Computed values

Within LAK + Landauer transport, B at the symmetric (10-11)[1-210] tilt GB in Ru (hcp) (interstitial solute, 1.52×10¹⁴ atoms/cm²) (remark: the same calculation in r2SCAN missed its lab check on pure metals' clean boundaries; may not be converged) is found to have an additional specific resistance due to the solute of 0.105 fΩ m², a resistance-area product of 0.393 fΩ m², a mean electron reflectance of 39.0 % and an area-normalised Landauer conductance, G/A of 0.9932 ×10¹⁵ S/m². Within rev-vdW-DF2, the reaction C2H5* → C2H4* + H* on Si-terminated tetragonal WSi2(112) (remark: not checked against measurements) is found to have a reaction energy at infinite separation of the adsorbed species of 0.23 eV. Within harmonic transition-state theory on r2SCAN+rVV10//rev-vdW-DF2, the elementary step RhF3* → RhF2* + F* at the Al/Rh-terminated (110) surface of RhAl (remark: the same calculation in rev-vdW-DF2 missed its lab check on barriers) is found to have a base-10 logarithm of the forward reaction rate constant in s⁻¹ at 200 °C of 9.7, a base-10 logarithm of the forward reaction rate constant in s⁻¹ at 300 °C of 10.2, a base-10 logarithm of the forward reaction rate constant in s⁻¹ at 400 °C of 10.6 and a log10 of the site-normalized backward rate constant in s⁻¹ at unit coverages, 300 °C of 2.2. Within r2SCAN+rVV10, a substrate-free Hf0.5Zr0.5O2 film 5 cation layers thick, cut parallel to the (110) plane of the monoclinic P21/c crystal (alternating Hf/Zr atomic layers, clean surfaces) (remark: not checked against measurements; the k-mesh can miss a band edge) is found to have an ionization energy (IE) on the side with the higher vacuum energy of 5.70 eV, an ionisation potential referenced to the lower of the two faces' vacuum levels of 5.60 eV, an EEA on the high-vacuum-level side of the film of 1.87 eV, an EA (lower-vacuum-level face) of 1.78 eV and a calculated band-gap energy (counting any surface states) of 3.83 eV.